At the r2SCAN level, Ta7C3 [P-3] shows a ΔE vs. competing phases of 67 meV per atom and a DOS at the Fermi level of 0.50 per eV per atom.
At the r2SCAN level, Ti6SnO [P6_3/m] shows a ΔE vs. competing phases of 63 meV per atom and a DOS at the Fermi level of 0.61 per eV per atom.
At the r2SCAN level, TiNb3V8B8C4 [Cmmm] shows a ΔE vs. competing phases of 43 meV per atom and a DOS at the Fermi level of 0.50 per eV per atom.
At the r2SCAN level, Ti5Ru6Bi2 [I4/mmm] (remark: with spin-orbit coupling) shows a ΔE vs. competing phases of 59 meV per atom.
At the r2SCAN level, Re6ZnAl2 [I4/mmm] (remark: with spin-orbit coupling) shows a ΔE vs. competing phases of 54 meV per atom.